First-principles data

PBEsol predicts that the (010) surface of HfTiN2 (hafnium titanium nitride) (space group Pmmn) (6.6 Å film) has a surface energy γ of 1.58 J m-2.
PET-OMat-S (machine-learned potential) gives Mg3ZnS4 (magnesium zinc sulfide) (space group P-43m) a V/N of 22.4 A^3/atom.
MACE-MPA-0 (machine-learned potential) predicts that a neutral C-site vacancy (V_C) in YRh3C (yttrium rhodium carbide) (space group Pm-3m) (40-atom cell, from the pure elements) has a formation energy of 0.07 eV.
PBEsol gives Te substituting for Bi (next to 2 La, 4 Mg and 1 Na) in NaMg4LaBi4 (space group P2/m) (25% Te) a unit-cell parameter a of 7.450 Å, a unit cell dimension b of 4.799 Å, a length of lattice vector c of 8.334 Å, an avg. dopant–NN distance (7 neighbors) of 3.121 Å and a change in cell volume per atom of -0.891 %.
r²SCAN+rVV10 gives a (0001) slab of Ru (about 11 Å thick) an electron work function of 5.01 eV.
PET-MAD-S 1.6 (machine-learned potential) predicts that Sc2InY2N5 (scandium indium yttrium nitride) (space group Immm) has a ΔEf of -1.64 eV atom⁻¹.
LAK gives a Ga-on-Ca substitution (Ga_Ca) in Ca4ZnO5 (calcium zinc oxide) (space group I4/m) (8.33% Ga) a net spin magnetisation per cell of 1 μB and a largest atomic spin magnetic moment of 0.342 μB.
PBE gives the (010) surface of Mn2V2O7 (manganese vanadium oxide) (space group C2/m) (12.8 Å film) a largest atomic spin magnetic moment of 4.563 μB.